Compound & Symmetry & observed & Theory & Result \\
\hline
rhombohedral Ti$_2$WCo$_6$Ni$_3$ & No. 160 & - & SevenNet-l3i5 (machine-learned potential) & frequency of the lowest Γ-point optical mode (negative values denote imaginary frequencies) 88.74 cm⁻¹ \\
monoclinic Cs$_2$UO$_2$Cl$_4$ & No. 12 & refractive index = 1.695 (at 589 nm, greatest principal value) & r2SCAN & frequency of the lowest Γ-point optical mode (negative values denote imaginary frequencies) 35.86 cm⁻¹; ⟨ε$_∞$⟩ 2.763; n$_{avg}$ (long-wavelength limit, mean over directions) 1.662 \\
HfCr6P4 & P-6m2 & - & MACE-MPA-0 (machine-learned potential) & frequency of the lowest Γ-point optical mode (negative values denote imaginary frequencies) 78.96 cm⁻¹ \\
monoclinic Sr$_2$CuSb$_2$O$_8$ & No. 12 & - & MACE-MPA-0 (machine-learned potential) & frequency of the lowest Γ-point optical mode (negative values denote imaginary frequencies) -82.52 cm⁻¹ \\